Simulation summary

TlCuMn₂Cl₆ (C2/c)
functional: r2SCAN+U+rVV10
Mn-projected spin moment magnitude from a calculation with spin-orbit coupling: 4.31 μ_B

MnIr6Ga5 (Cmmm)
functional: r2SCAN
Mn-projected spin moment magnitude from a calculation with spin-orbit coupling: 3.92 μ_B
Ir-projected spin moment magnitude from a calculation with spin-orbit coupling: 0.13 μ_B
total spin moment (SOC included): 4.72 μB per formula unit

PuO2(SO4) (P21/c)
functional: r2SCAN
Pu-projected spin moment magnitude from a calculation with spin-orbit coupling: 1.49 μ_B
total spin moment (SOC included): 1.86 μB per formula unit

Na₂LiUCl₆ (R3)
functional: r2SCAN+U
U-projected spin moment magnitude from a calculation with spin-orbit coupling: 2.61 μ_B
total spin moment (SOC included): 2.90 μB per formula unit

Cr₂RhPuO₈ (Cmmm)
functional: r2SCAN+U
Cr-projected spin moment magnitude from a calculation with spin-orbit coupling: 2.27 μ_B
Rh-projected spin moment magnitude from a calculation with spin-orbit coupling: 0.30 μ_B
Pu-projected spin moment magnitude from a calculation with spin-orbit coupling: 2.26 μ_B
total spin moment (SOC included): 6.90 μB per formula unit

Ta₃VRu (C2/m)
functional: r2SCAN
V-projected spin moment magnitude from a calculation with spin-orbit coupling: 0.20 μ_B

FrCr3S5 (C2/m)
functional: r2SCAN
Cr-projected spin moment magnitude from a calculation with spin-orbit coupling: 2.74 μ_B
total spin moment (SOC included): 3.00 μB per formula unit

Ba₄IrGa (C2/c)
functional: r2SCAN
Ga-projected spin moment magnitude from a calculation with spin-orbit coupling: 0.16 μ_B